Crystal; Space group; Theory; Result
monoclinic KRb₃Se₆Th₂; C2/m; r²SCAN+rVV10; "Th–Se nearest-neighbor distance 2.75 Å; K–Se nearest-neighbor distance 3.23 Å; Rb–Se nearest-neighbor distance 3.31 Å"
orthorhombic CTa₂; Pnma; r2SCAN meta-GGA; "ε_2^inter(3 eV) 16; ε_2^inter(5 eV) 11"
hexagonal B₆Hf₂W; P6/mmm; r2SCAN meta-GGA; "spontaneous magnetization 0.065 T; spin polarization P at the Fermi energy -6 %"
monoclinic Au₂SiTe₃; Cc; r²SCAN+rVV10; "hull distance 72 meV per atom; E_coh per atom 3.34 eV atom⁻¹; volumetric mass density 8.00 g/cm³; formation energy with SOC 0.010 eV atom⁻¹"
monoclinic Al₂O₄Sr; P2₁; r2SCAN meta-GGA; VB1–VB2 splitting 0.00 eV
Ti5Mn4; P-3m1; r2SCAN meta-GGA; "ε_2^inter(0.5 eV) 84; ε_2^inter(0.75 eV) 57; ε_2^inter(1 eV) 39; ε_2^inter(1.25 eV) 23; ε_2^inter(1.5 eV) 19; ε_2^inter(2 eV) 16"
monoclinic CY; C2/m; r²SCAN+rVV10; "shear modulus G 41.6 GPa; elastic modulus 104 GPa; ν 0.25; volumetric mass density 4.68 g/cm³; hydrostatic bulk modulus 59.5 GPa; universal anisotropy factor A_U 2.1"
monoclinic Na₃Cu(NO₃)(P₂O₇)·3H₂O; P2₁/m; r²SCAN shifted to the HSE06 gap; "b-axis refractive index at 589 nm 1.49; index of refraction at 7° to the a-axis for a wavelength of 589 nm 1.56; n(589 nm) nearly ⊥ ab 1.58"
LiTlPu2S4; Cmcm; r2SCAN meta-GGA; "calculated direct gap E_g^dir 0.67 eV; calculated fundamental gap including spin–orbit effects 0.53 eV"
rhombohedral Cl₈CsLiTl₂; R32; r²SCAN+rVV10; "effective hole mass parallel to the ab plane 2.2 m_0; c-axis hole mass m_h,c 6.1 m_0"
orthorhombic Ni₂Zr; Cmcm; r2SCAN meta-GGA; "Bader volume averaged over Zr sites 13.6 Å^3; Bader volume averaged over Ni sites 14.4 Å^3"
tetragonal Cu₄LaMg₈; I4/mmm; r2SCAN meta-GGA; "shear modulus G 23.5 GPa; elastic modulus 62.1 GPa; ν 0.32; volumetric mass density 3.96 g/cm³; hydrostatic bulk modulus 57.6 GPa; universal anisotropy factor A_U 1.4"
monoclinic AlH₂O₁₀P₃; P2₁/c; r²SCAN + spin-orbit coupling; "valence-band spin-splitting energy 0.00 meV; VB spin-splitting coefficient α 0.00 eV Å; spin-splitting energy ΔE (CB) 0.00 meV; conduction-band spin-splitting coefficient α 0.00 eV Å"
tetragonal Cu₄MgPd₅; P4/mmm; r2SCAN meta-GGA; "ε_2^inter(0.5 eV) 23; ε_2^inter(0.75 eV) 20; ε_2^inter(1 eV) 26; ε_2^inter(1.25 eV) 32; ε_2^inter(1.5 eV) 31; ε_2^inter(2 eV) 18"
monoclinic RhSnY₂; P2₁/m; r2SCAN meta-GGA; volume per atom 24.9 Å^3/atom
Ti4CO5; C2/m; r²SCAN+U; "average Ti Bader charge 2.09 e; average C Bader charge -1.94 e; average O Bader charge -1.28 e"
orthorhombic AgFrLa₂S₄; Cmcm; r²SCAN+rVV10; normalized first moment of the occupied S 3p projected density of states about the VBM -1.97 eV
L10 PdZn; P4/mmm; r2SCAN meta-GGA; "Pd 4d electron count per atom (filled states) 9.6; occupied Pd 4d band centre relative to E_F -3.38 eV; Zn 3d electron count per atom (filled states) 10; occupied Zn 3d band centre relative to E_F -7.53 eV"
triclinic Ag₂BaF₈Zn; P-1; r2SCAN meta-GGA; "C44 20.4 GPa; C55 19.8 GPa; C66 40.7 GPa; C14 -3.6 GPa; C15 -7.5 GPa; C16 -12.3 GPa"
Ce2FeIr3Si4; P-4m2; r2SCAN meta-GGA; "Ce spin moment magnitude (with SOC) 0.70 μB; Fe spin moment magnitude (with SOC) 1.04 μB"
ZnGeAs2; P-4m2; r2SCAN meta-GGA; DOS at the Fermi level 0.024 per eV per atom
tetragonal In₃Pt₄Sr₂Y; P-4m2; r2SCAN meta-GGA; "ħω_p 3.74 eV; RMS Fermi velocity 5.10 ×10⁵ m/s; ρ_0 × λ 19.2 ×10⁻¹⁶ Ω m²; min. plasma freq. 2.33 eV; highest plasma frequency ω_p in any direction 4.27 eV; ρλ product along the best axis 15.1 ×10⁻¹⁶ Ω m²"
rhombohedral Ba₅In₅Sr₂; R-3m; r2SCAN meta-GGA; "small-sphere absorption in water over the 400–700 nm range 33 μm²/μm³; small-sphere absorption in water over the 700–1350 nm range 6.6 μm²/μm³"
monoclinic C₈H₅FO₄; P2₁/m; r²SCAN+rVV10; "C11 18.6 GPa; C12 1.6 GPa; C13 10.3 GPa; C22 46.7 GPa; C23 4.4 GPa; C33 21.0 GPa"